Calculated properties

- the gas-phase reaction ZrCl(NH2)3 → ZrCl(NH2)2 + NH2: a collision-limit estimate on ωB97M-V//PBE0-D3(BJ) (remark: not checked against measurements) upper-limit estimate of log10(k∞ / s⁻¹) at T = 200 °C -27.7, upper-limit estimate of log10(k∞ / s⁻¹) at T = 300 °C -19.8, upper-limit estimate of log10(k∞ / s⁻¹) at T = 400 °C -14.2
- HI_ads → H_ads + I_ads on IrAl(110), Al/Ir-terminated: harmonic transition-state theory on RPBE//rev-vdW-DF2 (remark: the saddle is mainly another motion than the bond's breaking) log10(kf/s⁻¹) at 200 °C 12.0, log10(kf/s⁻¹) at 300 °C 12.0, log10(kf/s⁻¹) at 400 °C 12.0, log10 of the reverse rate constant in s⁻¹ at 300 °C, per site at unit coverages -2.9, log10 of the reactive sticking coefficient at 300 °C -2.4